1. K4H4Se2Mo5O23 (C2), substitutional fluorine impurity at the oxygen site (F(O)) (site 1 of 24), sublattice concentration 1/46: DFT-HSE06 calculated gap between the highest occupied and lowest unoccupied levels 2.341 eV, net μ_spin per cell 1 Bohr magnetons, largest single-site spin moment (m_max) 0.498 Bohr magnetons
2. NaRa2O6At (Fm-3m): CAM-B3LYP calculated gap between the highest occupied and lowest unoccupied levels 5.519 eV
3. KH3Cu2P2O8F2 (C2/m), neutral oxygen monovacancy (V(O)) (site 3 of 3), supercell of 36 atoms: DD-RSH-CAM calculated gap between the highest occupied and lowest unoccupied levels 6.924 eV, net μ_spin per cell 4 Bohr magnetons, largest single-site spin moment (m_max) 0.905 Bohr magnetons
4. Ge3Si3N8 (P3), neutral N vacancy (site 6 of 8), 28-atom cell: r²SCANh calculated gap between the highest occupied and lowest unoccupied levels 0.000 eV
5. SnCa2O4 (Pbam), substitutional iridium impurity at the tin site (Ir(Sn)), sublattice concentration 1/4: r²SCANh calculated gap between the highest occupied and lowest unoccupied levels 1.442 eV, net μ_spin per cell 1 Bohr magnetons, largest single-site spin moment (m_max) 0.591 Bohr magnetons
6. Hg3STe2 (Cm), neutral sulfur monovacancy (V(S)), supercell of 36 atoms: DFT (LDA) calculated gap between the highest occupied and lowest unoccupied levels 0.152 eV
7. B5N3As2 (Cm), substitutional tellurium impurity at the arsenic site (Te(As)) (site 1 of 2), sublattice concentration 1/6: OFR2 calculated gap between the highest occupied and lowest unoccupied levels 0.000 eV
8. ordered Mg0.5Cd0.5Se0.25Te0.75 (R3m), substitutional indium impurity at the cadmium site (In(Cd)) (next to 4 Te), sublattice concentration 1/8: DFT-HSE06 calculated gap between the highest occupied and lowest unoccupied levels 0.000 eV
9. monoclinic Ga2S3, substitutional arsenic impurity at the sulfur site (As(S)) (site 1 of 3), sublattice concentration 1/24: B3PW91 calculated gap between the highest occupied and lowest unoccupied levels 1.532 eV, net μ_spin per cell 1 Bohr magnetons, largest single-site spin moment (m_max) 0.378 Bohr magnetons
10. VYN2 (P63/mmc), neutral antisite yttrium on the vanadium sublattice (Y(V)), supercell of 32 atoms: DFT-r2SCAN calculated gap between the highest occupied and lowest unoccupied levels 0.000 eV
11. AlCrIn2O6 (R3), substitutional fluorine impurity at the oxygen site (F(O)) (site 2 of 2), 8.33% F-doped: HISS calculated gap between the highest occupied and lowest unoccupied levels 2.438 eV, net μ_spin per cell 7 Bohr magnetons, largest single-site spin moment (m_max) 3.310 Bohr magnetons
12. Cd5ZnS4Te2 (P3m1), Br substituting for Te (site 2 of 2), 1 in 8: DFT-PBEsol calculated gap between the highest occupied and lowest unoccupied levels 0.000 eV
13. Sn11InGe12Si8 (Cm): DFT-PBEsol calculated gap between the highest occupied and lowest unoccupied levels 0.000 eV
14. Ge7Si (Pm), neutral Ge vacancy (site 4 of 14), 32-atom cell: DFT-r2SCAN calculated gap between the highest occupied and lowest unoccupied levels 0.000 eV
15. BiAlCa2O6 (P21/c), substitutional tin impurity at the bismuth site (Sn(Bi)), sublattice concentration 1/4: r²SCAN0 calculated gap between the highest occupied and lowest unoccupied levels 1.012 eV, net μ_spin per cell 1 Bohr magnetons, largest single-site spin moment (m_max) 0.251 Bohr magnetons
16. ordered HgS0.5Se0.5 (I-42d): vdW-DF2 calculated gap between the highest occupied and lowest unoccupied levels 0.017 eV
17. Ge11Si (C2), neutral germanium monovacancy (V(Ge)) (site 4 of 6), supercell of 48 atoms: LAK calculated gap between the highest occupied and lowest unoccupied levels 0.000 eV
18. Cu3Gd3Sb4 (I-43d), neutral gadolinium monovacancy (V(Gd)), supercell of 40 atoms: DFT-PBEsol calculated gap between the highest occupied and lowest unoccupied levels 0.000 eV
19. Sn2CdPbTe4 (P2/m), substitutional antimony impurity at the lead site (Sb(Pb)), sublattice concentration 1/4: LAK calculated gap between the highest occupied and lowest unoccupied levels 0.000 eV
20. kyanite (Al2SiO5), substitutional molybdenum impurity at the silicon site (Mo(Si)) (site 2 of 2), sublattice concentration 1/4: DFT-PBEsol calculated gap between the highest occupied and lowest unoccupied levels 1.069 eV
21. ordered In0.5Ga2.5NAs2 (Pm), substitutional antimony impurity at the arsenic site (Sb(As)) (site 3 of 4), sublattice concentration 1/8: DFT-HSE06 calculated gap between the highest occupied and lowest unoccupied levels 0.000 eV
22. ordered Mg0.125Cd0.875Te (R3m), substitutional antimony impurity at the tellurium site (Sb(Te)) (site 2 of 8), sublattice concentration 1/24: DFT-HSE06 calculated gap between the highest occupied and lowest unoccupied levels 0.000 eV
23. scrutinyite (PbO2), substitutional chromium impurity at the lead site (Cr(Pb)), sublattice concentration 1/8: DFT-PBEsol calculated gap between the highest occupied and lowest unoccupied levels 0.000 eV
24. Ga3In3As4Sb2 (Pm), neutral antisite indium on the gallium sublattice (In(Ga)) (site 2 of 3), supercell of 24 atoms: DFT-HSE06 calculated gap between the highest occupied and lowest unoccupied levels 0.169 eV